Simulation summary

Compound	Space group	System	Theory	Volume per atom [Å³/atom]
Pt₂SnTiS₈	C2/m, no. 12	+3.6% isotropic strain within the (001) plane	DFT (PBE)	22.8